According to DFT-PBEsol, ScRh3 in P63/mmc has a density of electronic states g(E) within roughly 0.2 eV on either side of the Fermi level of 0.786 states/eV per atom, a Voigt–Reuss–Hill shear modulus of 94.25 GPa, a Young's modulus E in the Hill approximation of 245.7 GPa, a C11 of 346.1 GPa, a C12 of 146.5 GPa and a C13 of 125.1 GPa.